First-principles data

HSE06 on r2SCAN geometries run on a-InGaZnO4 obtained at a quenching rate of 3 K ps⁻¹, O atom (bonded to 2 In and 1 Ga; 3.98 Å from the defect) at an O vacancy (charge +2; the missing O was bonded to 2 Ga and 1 Zn; nearest metals Ga at 1.9 Å, Zn at 1.9 Å, Ga at 2.0 Å, Zn at 3.2 Å and Zn at 3.3 Å) (remark: such values missed their lab check; a learned potential made the glass) finished: quadrupole coupling C_Q of ¹⁷O = 4.79 MHz